Calculated properties

Compound; Space group; System; Functional; Remark; Surface energy [J/m²]
Y6BiSe5; C2/m; (010) surface, 6.1 Å film; HSE06 hybrid DFT; doubtful: it includes the strain energy of another functional's geometry; 0.9
Ta₂CN(110) slab; No. 36; 8.2 Å film; PET-OMAD-S (machine-learned potential); -; 2.9
MgVN2; R-3m; (11-20) surface, 8.7 Å film; r2SCAN meta-GGA; -; 2.1
Ba₂AuCu(112̄0) slab; No. 160; 11.4 Å film; r2SCAN meta-GGA; -; 0.5